Simulation summary

## a-InGaZnO4 at a low density of 5.53 g/cm³, O atom (bonded to 3 In; 2.82 Å from the defect) at interstitial H (charge +1; as a hydroxyl; nearest metals Zn at 2.3 Å, Zn at 2.4 Å, In at 2.5 Å, Ga at 2.7 Å and Ga at 3.4 Å)
LAK on r2SCAN geometries results
remark: such values missed their lab check; a learned potential made the glass
nuclear quadrupole coupling constant C_Q of ¹⁷O: 5.14 MHz